Computed values

Task: estimate the HSE06 result for Ca2YS3 in P-3m1 (-1.5% uniaxial strain along [0001]).
Answer: calculated electronic band gap 0.00 eV

Q: What does TM give for Zr4V4SiGe3 in I4mm?
A: The density of states within about 0.4 eV of the Fermi energy is 0.518 states/eV per atom.

Task: estimate the rVV10 result for Sr2TeBr2 in R-3m (+0.75% uniaxial strain along [0001]).
Answer: lowest zone-center optical phonon frequency (negative if imaginary) 54.35 cm⁻¹

Q: What does PBEsol give for SnGe3 in P3m1 (-1% uniaxial strain along [11-20])?
A: The density of states within about 0.2 eV of the Fermi energy is 0.098 states/eV per atom, the E(ε) − E(0) is 0.766 meV per atom and the axial stress under uniaxial loading (tensile positive) is -0.924 GPa.

Task: estimate the PBEsol result for CsNdO2 in R-3m (at 4 GPa).
Answer: lowest zone-center optical phonon frequency (negative if imaginary) 54.22 cm⁻¹

Task: estimate the r2SCAN result for Mg4Mn4Sn2SiGe in Imm2.
Answer: volume 19.2 Å^3/atom

Q: What does PBEsol give for B2 nickel monoaluminide in Pm-3m (+2.25% shear strain between [001] and [110]) (remark: without LO-TO splitting)?
A: The highest Γ-point phonon frequency is 319 cm⁻¹.

Task: estimate the HSE06 result for HfCoP in P-62m.
Answer: calculated electronic band gap 0.00 eV

Q: What does r2SCAN give for La2AuSi3 in P-6m2?
A: The c-axis resistivity scaling figure of merit (ρ0λ) is 56.99 10⁻¹⁶ Ω m².

Task: estimate the r2SCAN result for InAgSe2 in P2/m.
Answer: E_f -0.47 eV per atom
In experiments on InAgSe2 (I-42d), the formation enthalpy is -241.8 kJ/mol, or -0.6265 eV/atom.

Task: estimate the PBEsol result for LaRh2GeP in I4mm.
Answer: density of states within about 0.2 eV of the Fermi energy 0.600 states/eV per atom, Hill shear modulus 78.22 GPa, Hill-averaged Young's modulus 198.8 GPa, stiffness matrix element C11 238.9 GPa, stiffness matrix element C12 97.73 GPa and stiffness matrix element C13 109.1 GPa

Q: What does vdW-DF-cx give for In2Al2SbAs3 in Cm (remark: doubtful: the gap is so narrow that the bands may be inverted)?
A: The directionally averaged hole effective mass (harmonic mean) is 0.082 m0.

Q: What does SG4 give for ZnHgSnGeP4 in I-4?
A: The E_f is -0.07 eV per atom.

Q: What does r²SCANh+SOC give for Al7PAs5Sb in R3m (on the lattice of Ga7PAs5Sb)?
A: The calculated minimum direct band gap is 1.517 eV.

Task: estimate the evGW0@PBEsol result for Ca2TlIO6 in R3.
Answer: calculated minimum direct band gap 4.637 eV

Task: estimate the LDA result for KNa2LaI6 in R3 (+1.5% biaxial strain in the (0001) plane).
Answer: calculated minimum direct band gap 3.138 eV